First-principles data

Within HSE06@PBE, CaAgPO4 (space group Cmcm) is found to have a calculated E_g^dir of 4.803 eV. Within r²SCAN, NaFeNb2O6 (space group P4/mmm) (at 10 GPa) (remark: doubtful: the cells may be in different spin or electronic states, so their differences needn't come from the stated change) is found to have a mean density of states in a window of roughly ±0.2 eV centred on E_F of 0.438 states/eV per atom, a spin polarization near the Fermi level of -68.30 % and a maximum local spin moment of 3.275 μ_B. Within GGA-PBE, 2H-GaAs is found to have a min. optical phonon freq. at Γ (imag. as negative) of 54.92 cm-1. Hf3ZrO8 (space group P-4m2) (+0.8% (100) biaxial strain) was studied in AM05 (remark: doubtful), where its reciprocal of the direction-averaged inverse hole effective mass equals 1.157 m_0. Within GGA-PBE, YScInN3 (space group P3m1) is found to have a min. optical phonon freq. at Γ (imag. as negative) of 98.05 cm-1 and an average electronic part of the relative permittivity of 9.349. Within MACE-MPA-0 (machine-learned potential), Ag12Sn3Sb (space group Pmm2) is found to have a formation energy per atom of -0.02 eV per atom. Cs2PdC2 (space group P-3m1) was studied in rSCAN, where its calculated E_g^dir equals 1.895 eV. LiH2OCl (space group Cmcm) (+0.75% (100) biaxial strain) was studied in GGA-PBE, where its longest Li–neighbour distance in the first coordination sphere equals 2.075 Å and its strain perpendicular to the (100) plane equals -0.463 %.